Q: What does PBE give for indium(III) nitride (11-20) (film thickness 3.6 Å)?
A: The ionization potential is 5.45 eV.